Calculated properties

Co₅Pd₃ (Amm2) was studied in r2SCAN-L, where its density of states within about 0.4 eV of the Fermi level equals 0.878 states/eV per atom, its spin polarisation near the Fermi level equals -69.73 % and its largest spin moment on one atom equals 1.915 μB.

Within BEEF-vdW, TaMoS3Se (P3m1) is found to have a density of states within about 0.4 eV of the Fermi level of 0.356 states/eV per atom.

Within r2SCAN+SOC, Ni6Sn7Bi (Pm) is found to have a density of states within about 0.4 eV of the Fermi level of 0.419 states/eV per atom.

PdPt₁₁Te₆ (Cm) (dopant pair: middle) was studied in optB88-vdW, where its density of states within about 0.4 eV of the Fermi level equals 0.465 states/eV per atom.

A platinum substitutional on vanadium in spinel Mg₂VO₄ (1 in every 4 substituted) was studied in GAM, where its density of states within about 0.4 eV of the Fermi level equals 0.451 states/eV per atom, its spin polarisation near the Fermi level equals 42.32 %, its net spin moment of the cell equals 1.661 μB and its largest spin moment on one atom equals 0.759 μB.

Fe₈NiGa₃ (P1̄) (dopant pair: middle) was studied in DFT (r2SCAN), where its density of states within about 0.4 eV of the Fermi level equals 0.572 states/eV per atom, its spin polarisation near the Fermi level equals -41.25 %, its net spin moment of the cell equals 41.81 μB and its largest spin moment on one atom equals 2.806 μB.

Within DFT (PBEsol), a neutral vacant vanadium site in NbV₂Ga₂ (C2/m) (cell size N_atoms = 30) is found to have a density of states within about 0.4 eV of the Fermi level of 0.727 states/eV per atom.

A neutral Cu vacancy (site 2 of 2) in RhCu2In (I-4m2) (32-atom cell) was studied in hybrid DFT (HSE06), where its density of states within about 0.4 eV of the Fermi level equals 0.268 states/eV per atom.

Within DFT (r2SCAN), Fe substituting for Mn in Mn2CoNi9 (P4/mmm) (1 in 8) is found to have a density of states within about 0.4 eV of the Fermi level of 0.712 states/eV per atom, a spin polarisation near the Fermi level of -57.55 %, a net spin moment of the cell of 62.25 μB and a largest spin moment on one atom of 3.666 μB.

Within DFT (r2SCAN), Au substituting for Ni (next to 3 Al, 7 Ni and 2 Zn) in Ni4ZnAl (C2/m) (1 in 24) is found to have a density of states within about 0.4 eV of the Fermi level of 0.967 states/eV per atom.

CsCu4S3 (P4/mmm) was studied in DFT (LDA), where its density of states within about 0.4 eV of the Fermi level equals 0.497 states/eV per atom.

A palladium substitutional on gold (6-fold site) in Ca₂Au₉Sn (C2/m) (1 in every 27 substituted) was studied in hybrid DFT (HSE06), where its density of states within about 0.4 eV of the Fermi level equals 0.282 states/eV per atom.

Ca₂Cu₄Zn₃Al (P4̄m2) was studied in DFT (r2SCAN), where its density of states within about 0.4 eV of the Fermi level equals 0.429 states/eV per atom.

Ge₅SiC (Imm2) was studied in optPBE-vdW, where its density of states within about 0.4 eV of the Fermi level equals 0.117 states/eV per atom.

Within TM, a tungsten substitutional on molybdenum (next to 2 N) in Ta₃Mo₃CN₃ (P4mm) (1 in every 12 substituted) is found to have a density of states within about 0.4 eV of the Fermi level of 0.399 states/eV per atom.

A neutral Pt vacancy in Ca2PtAl3 (P63/mmc) (36-atom cell) was studied in SOGGA, where its density of states within about 0.4 eV of the Fermi level equals 0.417 states/eV per atom.

Within SG4, PtCuAl₄ (C2/m) is found to have a density of states within about 0.4 eV of the Fermi level of 0.341 states/eV per atom.

TiV5Sn2 (P-4m2) was studied in DFT (r2SCAN), where its density of states within about 0.4 eV of the Fermi level equals 1.303 states/eV per atom.

Pb substituting for In in Ba4ZnIn2 (I4/mmm) (1 in 8) was studied in HSE12s, where its density of states within about 0.4 eV of the Fermi level equals 0.821 states/eV per atom.

A tungsten substitutional on molybdenum in ZrNbMo (Imma) (x_W = 8.33%) was studied in DFT (r2SCAN), where its density of states within about 0.4 eV of the Fermi level equals 1.051 states/eV per atom.

ZnC (P6₃/mmc) was studied in r2SCAN+D3(BJ), where its density of states within about 0.4 eV of the Fermi level equals 0.137 states/eV per atom.

Within r2SCAN+SOC, a platinum substitutional on indium in rocksalt indium monotelluride (1 in every 16 substituted) is found to have a density of states within about 0.4 eV of the Fermi level of 0.415 states/eV per atom.

Zn substituting for Ni in NiCuSn2 (Pmma) (1 in 8) was studied in r2SCAN+rVV10, where its density of states within about 0.4 eV of the Fermi level equals 0.435 states/eV per atom.

A neutral manganese antisite on the palladium site (site 1 of 5) in MgMnPd₁₄ (P4/mmm) (cell size N_atoms = 32) was studied in DFT (PBEsol), where its density of states within about 0.4 eV of the Fermi level equals 1.104 states/eV per atom, its spin polarisation near the Fermi level equals 1.28 %, its net spin moment of the cell equals 15.57 μB and its largest spin moment on one atom equals 3.984 μB.